Calculated properties

formula & space group & case & method & remark & result \\
\hline
amorphous indium gallium zinc oxide with an atomic ratio of In:Ga:Zn = 1:3:6 & - & O atom (bonded to 1 In, 2 Ga and 1 Zn; 3.63 Å from the defect) at interstitial H (charge -1; as H on metal; nearest metals Zn at 1.7 Å, Zn at 1.7 Å, Ga at 2.9 Å, Zn at 3.1 Å and Ga at 3.4 Å) & HSE06 on r²SCAN geometries & such values missed their lab check; a learned potential made the glass; usually not the lowest form at this charge & C_Q (e²qQ/h) of ¹⁷O -2.22 MHz \\
a-In-Ga-O (cation ratio In:Ga = 2:1) & - & O atom (bonded to 3 In and 1 Ga; 3.74 Å from the defect) at an O vacancy (charge +2; the missing O was bonded to 4 In; nearest metals In at 1.8 Å, In at 2.3 Å, In at 2.5 Å, In at 2.8 Å and Ga at 3.5 Å) & r²SCAN & such values missed their lab check; a learned potential made the glass; includes a lasting rearrangement of the glass & C_Q (e²qQ/h) of ¹⁷O 3.06 MHz; η_Q 0.69 \\
(110) MgF₂ surface & - & reaction Mg(NH2)* + F* → Mg vacancy + MgF(NH2)(g) at a top Mg atom (originally bonded to 5 F), cell area 1.58 nm² & rev-vdW-DF2//r²SCAN+rVV10 & not checked against measurements; a state may be metastable & etch product desorption energy 4.97 eV \\
initially bare Si(100), with buckled dimers (p(2×2)), after adsorbing 0.8 S per nm² & - & reaction H2S(g) → S(surface) + H2(g), 1.18 nm² cell & rev-vdW-DF2//r²SCAN+rVV10 & r2SCAN+rVV10 missed its lab check on metals & ΔE_r averaged over coverage from 0 to this value -1.58 eV \\
reaction of H₃PO₄ with Si(OH)F₂–OSiH₃ (model compound for SiO₂) that cleaves the Si–O linkage in aqueous solution & - & no extra explicit waters, [etchant] = 1 mol/L, by an associative mechanism & ωB97M-V/SMD//B3LYP-D4 & this method missed its lab check & ΔG of the product complex vs. separated reactants (25 °C) 37.6 kJ/mol \\
alpha-quartz GeO₂ & P3₁21 & S_O defect, charge +1, spin 1/2, about C1 symmetry, nucleus: O with 2 Ge at 1.72 to 1.77 Å, 3.09 Å from the atom with the most spin & r²SCAN on HSE06 geometries & a lower, rearranged state exists & ¹⁷O NQCC -7.70 MHz; spin density integrated over the atom's Voronoi cell 0.015 electrons \\
m-HfO₂ & - & Zr_Hf-Zr_Hf complex, charge -1, spin 1/2, about C1 symmetry, nucleus: Hf with 7 O at 2.04 to 2.26 Å, 3.56 Å from the atom with the most spin & HSE & hardly checked against measurements for such a metal; the isotropic part lacks core polarization & ¹⁷⁷Hf A-tensor eigenvalue of smallest magnitude 8.45 MHz; hafnium-177 hyperfine interaction tensor eigenvalue with the middle absolute value 9.23 MHz; hafnium-177 hyperfine interaction tensor eigenvalue farthest from zero 9.57 MHz \\
germanium (100)-(2×1) surface, dimer dangling bonds each saturated by one H & - & reaction Ge-H* + SiH(NMe2)3 → Ge-NMe2* + SiH2(NMe2)2 (ligand's swap with surface hydrogen), surface supercell of 1.28 nm² & ωB97M-V//r²SCAN+rVV10 & not checked against measurements & adsorption energy before reaction, E(adsorbed) − E(separated) -0.68 eV; reaction energy ΔE, separated reactants → separated products 0.65 eV; reaction energy at the most stable site found, from separated reactants to separated products 0.55 eV; E(adsorbed products) − E(separated reactants), before desorption 0.05 eV; energy of desorption of the gaseous product 0.60 eV \\
HfZrO4 & Pc & Ta on Hf's site next to interstitial O, polar orthorhombic phase, Hf and Zr in alternate (001) planes, charge -2, spin 1/2, about C1 symmetry, nucleus: O with 1 Ta at 2.03 Å, 1 Hf at 2.12 Å and 1 Zr at 2.18 Å, 2.03 Å from the atom with the most spin & PBEsol on HSE06 geometries & - & a_iso(¹⁷O) 1.59 MHz; ¹⁷O dipolar hyperfine coupling T (A∥ = a_iso + 2T) -4.67 MHz; ¹⁷O NQCC 2.18 MHz; spin density integrated over the atom's Voronoi cell 0.048 electrons \\
thermal ALD of Ti5Si3 on Si/Ti-terminated Ti5Si3(0001) from Ti(N(CH3)2)2Cl2, then SiH3Cl & - & doses: 10 Pa for 2 s then 100 Pa for 10 s, with 5 s purges & a mean-field microkinetic model on RPBE//rev-vdW-DF2 (worse than guessing on published processes) & this model missed its lab check; growth from the precursor alone may be false; the model has no sink for the precursor's carbon, so any that stays limits growth; no growth of Ti5Si3; that may be false, as this functional puts deposition too far uphill; not yet steady & net GPC (Si, 300 °C) 0.10 atoms/nm²; net GPC (Ti, 300 °C) 0.051 atoms/nm² \\
CuAl₂ & I4/mcm & isolated 1.1 nm thick (100) slab, ordered oxygen adsorption at 3.5 atoms/nm² on the upper face of a slab of 11 atomic planes, each side ending in Al initially 1.09 Å from the Al plane beneath & PBEsol on rescaled r²SCAN geometries & this method missed its lab check on elements' work functions; partly reconstructed from the ideal cut & electron work function W, mean of the top and bottom sides 4.42 eV \\
a rearranged form of amorphous Si3N4 with NH2 and NH, after adsorbing 5.2 HF per nm² & - & 1.16 nm² cell & r²SCAN+rVV10 & a rebuilt layer, which a real surface needn't reach; one patch of a glass that a learned potential made; the starting surface has a lower form & E_vac(modified) − E_vac(unmodified), each relative to the potential deep in the slab 0.41 eV \\
clean a-InGaZnO₄ & - & band of the umbrella of CH3 bonded to Ga (one mode per cell) at the reacting site before the step AlMe2* → AlMe* + Me* (earlier: AlMe3 monomer dissociates at its bond to Me), simulation cell of 1.2 nm² & GGA-PBEsol & not checked against measurements; one small patch, and a learned potential made the glass & IR intensity per cell with the field normal to the surface 1.5 km/mol \\
amorphous In-Ga-Zn oxide (In:Ga:Zn = 5:1:6) & - & O atom (bonded to 1 In, 1 Ga and 2 Zn; 2.79 Å from the defect) at an O vacancy with one H 2.7 Å away (charge -1; as H on metal; the missing O was bonded to 1 In and 3 Zn; the metals nearest to the vacant site are Zn at 1.6 Å, Zn at 1.8 Å, In at 2.0 Å, Zn at 2.2 Å and Zn at 3.1 Å) & r²SCAN & not checked against measurements; a learned potential made the glass; it may ionize in a larger cell; metals trap two of the electrons, and in HSE06 such forms are almost never as stable as charge +1; without the cell's charged background, about 0.2 eV higher per unit of positive charge; with the core hole its sign may differ & initial-state O 1s core-level binding energy shift relative to the O average in the defect-free film 0.49 eV; O 1s BE shift (initial state only, same atom, defective minus pristine) -0.02 eV \\
oxygen vacancy with incorporated nitrogen near the interface between amorphous Al₂O₃ and the amorphous InGaZnO₄ beneath it & - & within non-crystalline InGaZnO₄, 1.5 Å from interface no. 1 & HSE & one site in one model; the glass itself may hold the carrier; the defect moves or rebonds away from this site; this method missed its lab check & +4/+1 CTL referenced to the VBM of amorphous InGaZnO₄ 1.93 eV \\
amorphous In-Ga-Zn oxide (In:Ga:Zn = 4:1:1) & - & O atom (neighbours In at 2.12 Å (which has 6 O), In at 2.14 Å (5 O), In at 2.17 Å (6 O), In at 2.29 Å (6 O)), defect-free, quenched sample 5, 1 eV broadening, energy scale calibrated to ZnO's measured peak & r²SCAN with half a core hole & such values missed their lab check; a learned potential made the glass & O K-edge absorption onset at a cross section of 0.25 Mb 531.74 eV; normalized first moment of the O K-edge XAS spectrum over 528–548 eV 538.43 eV; oxygen K-edge absorption peak energy (1st of 3 peaks) 533.7 eV; O K-edge XAS peak position (peak 2 of 3) 536.4 eV; O K-edge photoabsorption peak location (no. 3 of 3) 538.9 eV \\